formula, space group, system, functional, remark, result, observed
xifengite (Fe₅Si₃), -, "copper replacing silicon (Cu_Si), 1 in 12", DFT-LDA, -, mean density of states in a window of roughly ±0.4 eV centred on E_F 0.919 states/eV per atom; spin polarisation of the electronic states near the Fermi level -47.16 %; net spin magnetisation per cell 34.04 μ_B; maximum local spin moment 2.363 μ_B, -
ordered PbS₀.₁₂₅Te₀.₈₇₅, P1̄, "neutral tellurium-site vacancy (V_Te) (site 4 of 4), 32-atom cell", optB86b-vdW, -, calculated largest energy gap near the Fermi level 0.375 eV; calculated energy gap between occupied and unoccupied states 0.375 eV, -
O1-nickel(IV) oxide, P3̄m1, "arsenic replacing oxygen (As_O), 1 in 18", HLE16, -, R(589 nm) 51.02 %; refractive index at 589 nm 3.647; k (589 nm) 2.861; refractive index at 193 nm 0.783; k (193 nm) 1.645, -
(0 1 0) Na₄TlI₅ surface, Immm, 13.2 Å film, HSE06 hybrid DFT, -, IP 6.10 eV, -
Na2BeGeSe4, I-4, "neutral Se-on-Na antisite (site 2 of 2), 32-atom cell, from the pure elements", r2SCAN meta-GGA, doubtful, defect formation energy 4.17 eV, -
ZrPt₄Hg₃Au, Fmm2, -, DFT (PBEsol), -, mean density of states in a window of roughly ±0.4 eV centred on E_F 0.604 states/eV per atom, -
La₂FeIr₃P₄, P4̄m2, -, DFT (PBEsol), -, mean density of states in a window of roughly ±0.4 eV centred on E_F 0.540 states/eV per atom, -
RuCoNi, I4mm, -, r2SCAN meta-GGA, -, mean atomic volume 11.8 Å³/atom, -
Pb₄S₂SeTe, R3̄m, -, HSE06 hybrid DFT, -, calculated largest energy gap near the Fermi level 0.942 eV; calculated energy gap between occupied and unoccupied states 0.942 eV, -
InGa₆P₂As₅, Imm2, "aluminum replacing gallium (Al_Ga) (site 5 of 6), 1 in 12", HSE06 hybrid DFT, doubtful: it includes the strain energy of another functional's geometry, ΔE_sub -0.37 eV, -
ordered ZnSe₀.₂₅Te₀.₇₅, Pmm2, "neutral tellurium-site vacancy (V_Te) (site 2 of 2), 32-atom cell", HSE06 hybrid DFT, -, mean radial shift ⟨Δr⟩ of the defect's first neighbours (negative if inward) -0.099 angstrom; maximum atomic displacement in the host lattice 0.870 angstrom, -
(1 0 0) BaRu₂BP surface, I4mm, 6.0 Å film, TM, -, WF 3.70 eV, -
(0 1 0) FeSeS surface, P2₁/c, 13.8 Å film, HSE06 hybrid DFT, "doubtful: the k-points may have missed a band edge, or a crossing of bands", calculated E_gap 1.69 eV, -
tellurium (Te), Pm3̄m, "(0 0 1) face, 6.5 Å film", DFT (PBEsol), -, WF 4.74 eV, Te (amorphous): work function 4.95 eV
ZrPt7Si2, I4/mmm, "(100) surface, 4.0 Å film", optPBE-vdW, doubtful: it includes the strain energy of another functional's geometry, surface energy 1.91 J/m2, -
LaZn4, Cmcm, "(110) surface, 10.6 Å film", HISS, -, WF 3.62 eV, -
YFe2BSi, I4mm, "(100) surface, 3.7 Å film", DFT (PBEsol), -, surface energy 2.32 J/m2, -
Ni₆InSb, P4/mmm, "neutral nickel-site vacancy (V_Ni) (next to 8 Ni and 4 Sb), 32-atom cell", DFT (PBEsol), "doubtful: the average over energy may be far from the value at the Fermi level itself, and can even change the other way", mean density of states in a window of roughly ±0.4 eV centred on E_F 0.896 states/eV per atom, -
(1 1 0) Ca₂LaY surface, P4mm, 7.9 Å film, PET-OMat-S (machine-learned potential), -, surface energy 0.55 J/m2, -
Cu₃Ag₃Sn₂, Pmm2, -, r2SCAN meta-GGA, -, mean atomic volume 16.6 Å³/atom, -
Co, P6/mmm, "(0001) surface, 8.0 Å film", HSE06 hybrid DFT, "doubtful: the cells may be in different spin or electronic states, so their differences needn't come from the stated change", net magnetization 1.94 μB/atom, -
LaPtAl, Pnma, "Zn substituting for Pt, 1 in 8", r2SCAN+SOC, -, mean density of states in a window of roughly ±0.4 eV centred on E_F 0.565 states/eV per atom, -
Sr₂InReO₆, P2₁/c, -, HSE06 hybrid DFT, -, mean atomic volume 13.1 Å³/atom, -
NbRu₂Ni, P4/mmm, "tantalum replacing niobium (Ta_Nb), 1 in 8", HSE06 hybrid DFT, doubtful: it includes the strain energy of another functional's geometry, ΔE_sub -0.27 eV, -
ordered PbS₀.₅Se₀.₅, Pm, "tellurium replacing sulfur (Te_S) (site 1 of 3), 1 in 12", HSE06 hybrid DFT, -, ΔE_sub 0.29 eV, -
Ca₃Ni₇SiGe, R3m, -, HSE06 hybrid DFT, -, mean density of states in a window of roughly ±0.4 eV centred on E_F 0.362 states/eV per atom; ΔE_mix vs. R3̄m Ca₃Ni₇Si₂ and R3̄m Ca₃Ni₇Ge₂ 3.221 meV atom⁻¹, -
Bi2VSbO8, I-4, -, DFT (PBEsol), doubtful, conduction-band effective mass 2.76 m_0, -
Pt₂PdTe₆, P3̄1m, -, r2SCAN+D3(BJ), -, mean density of states in a window of roughly ±0.4 eV centred on E_F 0.363 states/eV per atom, -
Rh₂Sb, Pnma, "neutral antimony antisite on the rhodium site (Sb_Rh) (site 2 of 2), 24-atom cell", r2SCAN meta-GGA, -, mean radial shift ⟨Δr⟩ of the defect's first neighbours (negative if inward) 0.009 angstrom; maximum atomic displacement in the host lattice 0.567 angstrom, -
RbNbCl₆, R3̄, -, HSE06 hybrid DFT, doubtful: it includes the strain energy of another functional's geometry, formation energy from the elements -1.57 eV/atom, -
(1 0 1) YScAs surface, P4/nmm, 14.4 Å film, r2SCAN meta-GGA, -, avg. NN distance r_NN 2.874 angstrom; slab thickness d between the centres of the outermost atoms 13.12 angstrom; separation of the closest pair of atoms 2.776 angstrom, -
TiMnCu₄In₂, P4/mmm, "molybdenum replacing titanium (Mo_Ti), 1 in 4", r2SCAN meta-GGA, -, ΔE_sub 1.68 eV, -